Computed values

| Compound | System | Method | Remark | Log10 of the equilibrium fractional coverage by the intact molecule, ignoring reactions (250 °C) |
|---|---|---|---|---|
| bare W(110) | HfCl4 adsorbed on a full inhibitor layer of (dimethylamino)dimethyl(3,3,3-trifluoropropyl)silane (bound by SiMe2(C2H4CF3)(NMe2) → SiC6H13NF3* + CH3*; 1.3 per nm²), less one molecule per cell,, 1.48 nm² cell, gas at 10 Pa | transition-state theory on r²SCAN+rVV10 | not checked against measurements; with estimated vibrations | 0.0 |